Computed values

PBEsol on rescaled r2SCAN geometries run on Ru (elemental ruthenium) (space group P6₃/mmc), isolated 1.35 nm thick (112̄0) slab, 10 atomic layers, 300 K, current along [0001] (remark: not checked against measurements; functionals differ widely on its moments) finished: ballistic electrical conductance per unit transverse length = 18.8 G₀/nm, Sharvin conductance per unit area = 1.08 ×10¹⁵ S/m², conductance per unit cross section relative to bulk in the ballistic limit = 0.639, σ/σ_bulk (same constant τ) = 0.320, percentage of ballistic conductance carried by majority-spin electrons = 49 %